Crystal  Space group  Functional  Onset of direct absorption at 1 per μm [eV]  Calculated onset above band gap [eV]  Onset of direct absorption at 10 per μm [eV]  Direct absorption at 589 nm [per μm]  Efficiency of an ideal solar cell 0.5 μm thick by direct absorption [%]
C17H20Br2O  P21  r2SCAN+rVV10 shifted to the HSE06 gap  4.35  0.84  5.25  0.00  0.1
VAsO2Cl  P21/m, no. 11  r2SCAN+U shifted to the HSE06 gap  4.08  0.30  5.33  0.00  0.0
PbZrCl6  C2/m, no. 12  r2SCAN shifted to the HSE06 gap with spin–orbit coupling  3.83  0.00  3.99  0.00  0.2
Ca5SiO4(AsO4)2  P212121, no. 19  r2SCAN shifted to the HSE06 gap  6.29  0.68  7.17  0.00  0.0
Rb2TlAsF6  R3, no. 146  r2SCAN shifted to the HSE06 gap  5.60  0.34  5.71  0.00  0.0
Li4CoRuO6  C2, no. 5  r2SCAN+U shifted to the HSE06 gap  2.82  0.06  2.96  0.00  6.5
MgZnGeO4  P4122, no. 91  r2SCAN shifted to the HSE06 gap  4.89  0.73  5.38  0.00  0.0
K3Ca2NpO6  C2/m, no. 12  r2SCAN shifted to the HSE06 gap  3.44  0.32  5.58  0.00  0.9
RbMnHP3O10  C2, no. 5  r2SCAN+U shifted to the HSE06 gap  3.24  0.39  6.58  0.00  2.9
HfZrSi2O8  I-4m2, no. 119  r2SCAN shifted to the HSE06 gap  6.93  0.39  7.01  0.00  0.0
Cs3ScCl6  C2/c, no. 15  r2SCAN+rVV10 shifted to the HSE06 gap  5.78  0.14  5.89  0.00  0.0
Ba(C2H2O4)(C2O4)·2H2O  C2/c, no. 15  r2SCAN+rVV10 shifted to the HSE06 gap  5.20  0.12  5.92  0.00  0.0
KTl2I3  Immm, no. 71  r2SCAN+rVV10 shifted to the HSE06 gap  3.39  0.10  3.80  0.00  1.7
C12H7FO3  P-1  r2SCAN+rVV10 shifted to the HSE06 gap  3.69  0.25  3.70  0.00  0.5
RbAs2F7  P1, no. 1  r2SCAN shifted to the HSE06 gap  6.54  0.07  6.63  0.00  0.0
LiAg2AsBr6  R3, no. 146  r2SCAN+rVV10 shifted to the HSE06 gap  3.22  0.20  3.53  0.00  2.6
C14H12N2O  P-1, no. 2  r2SCAN+rVV10 shifted to the HSE06 gap  4.10  0.38  4.14  0.00  0.2
K2SrPa2O7  I4/mmm  r2SCAN shifted to the HSE06 gap with spin–orbit coupling  5.15  0.47  5.97  0.00  0.0
Yb(IO3)3·2H2O  P-1, no. 2  r2SCAN+rVV10 shifted to the HSE06 gap  4.45  0.03  7.76  0.00  0.0
C6H6MnO6S  Pnma, no. 62  r2SCAN+rVV10 shifted to the HSE06 gap  3.07  0.03  3.30  0.00  3.7
PbAu2F8  I422  r2SCAN shifted to the HSE06 gap  4.35  0.70  4.39  0.00  0.0
CsLiBeBr4  P21/m  r2SCAN+rVV10 shifted to the HSE06 gap  6.07  0.55  6.86  0.00  0.0
byströmite (magnesium antimonate)  -  r2SCAN shifted to the HSE06 gap  3.97  0.77  5.08  0.00  0.1
Sr2ScInS5  Cmc21, no. 36  r2SCAN shifted to the HSE06 gap  3.22  0.39  3.83  0.00  2.6
C11H17NO5  P21  r2SCAN+rVV10 shifted to the HSE06 gap  5.15  0.03  7.50  0.00  0.0
SiO2 (silica)  Ibam, no. 72  r2SCAN shifted to the HSE06 gap  9.21  1.58  9.61  0.00  0.0
Ba2BrF3  P-3m1, no. 164  r2SCAN shifted to the HSE06 gap  6.72  0.01  7.21  0.00  0.0
Rb2ZrSi2O7  P21/m, no. 11  r2SCAN shifted to the HSE06 gap  6.61  0.33  6.91  0.00  0.0
TlLa2NpO8  P2/m, no. 10  r2SCAN shifted to the HSE06 gap  2.98  0.38  3.06  0.00  4.5
LaPaGe2O8  I-4m2, no. 119  r2SCAN shifted to the HSE06 gap  4.68  0.07  4.74  0.00  0.0
SrCr2F6  C2/m  r2SCAN+U shifted to the HSE06 gap  3.93  0.02  7.46  0.00  0.1
NaHSeO4 (sodium hydrogen selenate)  P21/c, no. 14  r2SCAN shifted to the HSE06 gap  6.31  0.47  6.91  0.00  0.0